| Formula | System | Method | Remark | Result |
|---|---|---|---|---|
| thermal ALD of PtSi on Si-terminated PtSi(011) (axes b < a < c) from Pt(CH3)2(cod), then SiH2I2 | doses: 10 Pa for 2 s then 100 Pa for 10 s, with 5 s purges, cod: 1,5-cyclooctadiene | a mean-field microkinetic model on rev-vdW-DF2 (worse than guessing on published processes) | this model missed its lab check; growth from the precursor alone may be false; the model has no sink for the precursor's carbon, so any that stays limits growth; some by-products' volatility is assumed; saturation is unsure, as dense layers rebuild the surface; no growth of PtSi; that may be false, as this functional puts deposition too far uphill | net number of Pt atoms deposited per unit area per cycle at 200 °C 0.00 atoms/nm²; net number of Si atoms deposited per unit area per cycle at 200 °C 0.00 atoms/nm² |
| thermal ALD of Pt on Pt(111) using Pt(acac)2 and N2H4 | doses: 10 Pa for 2 s then 100 Pa for 10 s, with 5 s purges, acac: acetylacetonate | a mean-field microkinetic model on rev-vdW-DF2 (worse than guessing on published processes) | this model missed its lab check; the model has no sink for the precursor's carbon, so any that stays limits growth; self-limited growth, with solid C favoured | net number of Pt atoms deposited per unit area per cycle at 200 °C 0.40 atoms/nm²; net number of Pt atoms deposited per unit area per cycle at 300 °C 1.6 atoms/nm² |